rhombohedral O12 V6 W1 (R-3) / HSE06 hybrid DFT / calculated electronic band gap 2.05 eV